Calculated properties

Formula, System, Functional, Remark, "Core-level C 1s binding energy (from the vacuum level of the adsorbate-free surface, calibrated to one measured line) [eV]"
α-cristobalite SiO2(101) surface with 4.9 single silanol groups per nm², "C atom (in C12H14Hf; bonded to 3 H and C; one of 2 alike) of the adsorbed product of the step O-Hf(MeCp)2(OMe)* + H → O-Hf(MeCp)2* + MeOH (earlier: Hf(MeCp)2Me(OMe) binds at O-H and loses Me as CH4), θ = 0.61 nm⁻²", r2SCAN ΔSCF on r2SCAN+rVV10 geometries, "its lab check passed, but had no case like this; the product may have lower forms", 290.20